Simulation summary

Q: What does r2SCAN give for Rb₄SSe (space group P4/mmm) (-0.5% biaxial strain parallel to (001)) (remark: without LO-TO splitting)?
A: The highest-frequency Γ mode without LO–TO splitting is 161 1/cm.